[r2SCAN+rVV10 with HSE06 band edges] Se₂TeY₂ (Immm, no. 71), V_Y: number of singly occupied orbitals in the +3 charge state = 0.00, number of singly occupied orbitals in the +2 charge state = 1, number of singly occupied orbitals in the +1 charge state = 0.00, number of singly occupied orbitals in the -2 charge state = 1, number of singly occupied orbitals in the -3 charge state = 0.00
[DFT-HSE06] NaLiCO₃ (sodium lithium carbonate) (P1, no. 1), (010) slab, top layer Li, then 2 Li, from the bulk band edges: CBM depth below vacuum = 0.22 eV
[DFT-r2SCAN] Y3InN (Pm-3m), (110) surface, ending in half a plane of Y over YInN: direction-averaged surface stress (tensile positive) = 1.5 N/m
[r2SCAN+rVV10 with HSE06 band edges] defect chalcopyrite Al₂CdTe₄, Alᵢ, optimal growth conditions for forming the defect (remark: further charges may be stable): defect formation enthalpy with the Fermi energy at midgap = 2.05 eV
[DFT-r2SCAN] HfZrO₄ (hafnium zirconate) (Pc, no. 7), (Sr_Hf + Sr_Hf) complex, chemically ordered alloy (remark: the host may rearrange around Sr_Hf–Sr_Hf(+1); a lower state of Sr_Hf–Sr_Hf(+1) may be missing; the host may rearrange around Sr_Hf(+1)): pairing energy for (Sr_Hf–Sr_Hf)¹⁺ formed from Sr_Hf⁰ + Sr_Hf¹⁺ (> 0 is attractive) = 0.74 eV
[r2SCAN+rVV10] LiYI4 (P2/m): monolayer IP = 6.64 eV, electron affinity (EA) of a single layer = 3.99 eV, layer thickness between outermost atomic planes = 3.59 Å, interlayer spacing in the crystal = 6.96 Å, min. interlayer contact length = 4.25 Å
[DFT-r2SCAN] AlFe₂Mn (I4mm, no. 107), V_Mn⁰, manganese-rich environment: formation energy before relaxation = 1.57 eV, total magnetic moment change ΔM = 3.4 μ_B
[DFT-HSE06] C-type scandium(III) oxide, (Al_Sc + N_O) complex: pairing energy for E_F at midgap (> 0 is attractive) = -0.11 eV, pairing energy for E_F at the CBM (> 0 is attractive) = -0.23 eV, pairing energy for neutral defects (> 0 is attractive) = 0.14 eV